Within MACE-MPA-0 (machine-learned potential), tetragonal titanium niobium nitride (Ti3NbN4) [#123] is found to have a lowest optical phonon at the zone centre (negative if imaginary) of 97.05 cm⁻¹.
rhombohedral Li-Ag-Pb-Bi compound Li4Ag2PbBi [#160] was studied in DFT (PBEsol), where its lowest optical phonon at the zone centre (negative if imaginary) equals 36.87 cm⁻¹.
Within DFT (PBE), tetragonal Co-Pt-Al compound CoPtAl2 [#123] is found to have a lowest optical phonon at the zone centre (negative if imaginary) of 118.3 cm⁻¹.
Within DFT (PBE), trigonal Pt-Ni-Al compound PtNiAl3 [#156] is found to have a lowest optical phonon at the zone centre (negative if imaginary) of 141.8 cm⁻¹.
Within EAM (force field), trigonal Pd-Ni-Al compound PdNiAl3 [#156] is found to have a lowest optical phonon at the zone centre (negative if imaginary) of 84.80 cm⁻¹.
Zn4S2SeTe [Cm] was studied in Stillinger-Weber (force field), where its lowest optical phonon at the zone centre (negative if imaginary) equals 80.30 cm⁻¹.
rhombohedral zinc cadmium chloride (Zn3CdCl8) [#166] was studied in PET-OMat-S+D3(BJ) (machine-learned potential), where its lowest optical phonon at the zone centre (negative if imaginary) equals 49.59 cm⁻¹.
rhombohedral indium gallium arsenide (In4GaAs5) [#160] was studied in DFT (PBEsol), where its lowest optical phonon at the zone centre (negative if imaginary) equals 31.82 cm⁻¹.
orthorhombic nickel aluminum arsenide (Ni2AlAs) [#26] was studied in DFT (PBE), where its lowest optical phonon at the zone centre (negative if imaginary) equals 107.8 cm⁻¹.
Within DFT (LDA), trigonal indium gallium selenide (InGaSe2) [#164] is found to have a lowest optical phonon at the zone centre (negative if imaginary) of 13.13 cm⁻¹.
orthorhombic vanadium molybdenum cobalt silicide (VMoCo2Si2) [#31] was studied in PET-OMat-S (machine-learned potential), where its lowest optical phonon at the zone centre (negative if imaginary) equals 142.1 cm⁻¹.
Zn2Al3 [Immm] was studied in PET-MAD-S 1.6 (machine-learned potential), where its lowest optical phonon at the zone centre (negative if imaginary) equals 62.73 cm⁻¹.
hexagonal zirconium tungsten carbide (ZrWC2) [#187] was studied in DFT (r2SCAN), where its lowest optical phonon at the zone centre (negative if imaginary) equals 164.8 cm⁻¹.
Within PET-OMat-S (machine-learned potential), orthorhombic nickel palladium silicide (NiPdSi2) [#31] is found to have a lowest optical phonon at the zone centre (negative if imaginary) of 101.2 cm⁻¹.
Si3C2Ge [Imm2] was studied in PET-OMAD-S (machine-learned potential), where its lowest optical phonon at the zone centre (negative if imaginary) equals 184.2 cm⁻¹.
Within PET-OMAD-S (machine-learned potential), HfTiSi4 [Amm2] is found to have a lowest optical phonon at the zone centre (negative if imaginary) of 152.4 cm⁻¹.
orthorhombic HgSeTe2Zn2 [#44] was studied in PET-MAD-S 1.6 (machine-learned potential), where its lowest optical phonon at the zone centre (negative if imaginary) equals 33.11 cm⁻¹.
Within PET-MAD-S 1.6 (machine-learned potential), Cd2NF [R-3m] is found to have a lowest optical phonon at the zone centre (negative if imaginary) of 60.26 cm⁻¹.
orthorhombic iron cobalt boride (FeCoB) [#46] was studied in PET-OMat-S (machine-learned potential), where its lowest optical phonon at the zone centre (negative if imaginary) equals 158.3 cm⁻¹.
orthorhombic Ti-Ga-Al compound Ti2GaAl [#47] was studied in DFT (r2SCAN), where its lowest optical phonon at the zone centre (negative if imaginary) equals 153.9 cm⁻¹.
orthorhombic titanium molybdenum silicide (TiMoSi2) [#31] was studied in SevenNet-l3i5 (machine-learned potential), where its lowest optical phonon at the zone centre (negative if imaginary) equals 103.0 cm⁻¹.
trigonal La-Pd-Cd-Pb compound La2Pd4CdPb [#164] was studied in PET-MAD-S 1.6 (machine-learned potential), where its lowest optical phonon at the zone centre (negative if imaginary) equals 47.82 cm⁻¹.
rhombohedral hafnium titanium hydride (HfTiH4) [#166] was studied in DFT (PBE), where its lowest optical phonon at the zone centre (negative if imaginary) equals 156.6 cm⁻¹.
orthorhombic hafnium gallium silicide (Hf2GaSi) [#31] was studied in PET-OMat-S (machine-learned potential), where its lowest optical phonon at the zone centre (negative if imaginary) equals 80.40 cm⁻¹.